Computed values

amorphous In-Ga-Zn oxide (In:Ga:Zn = 5:1:3), Zn atom (bonded to 4 O at 1.93 to 2.08 Å), defect-free, quenched sample 3 by HSE06 on r²SCAN geometries (remark: such values missed their lab check; a learned potential made the glass) → nuclear quadrupole coupling constant C_Q of ⁶⁷Zn 23.6 MHz
dissociative electron attachment to gas-phase SnCl2Br2 yielding Cl⁻ and SnClBr2 by B2GP-PLYP-D3(BJ)//ωB97X-D3(BJ) (remark: not checked against measurements) → thermochemical reaction threshold ΔE(0 K) -0.08 eV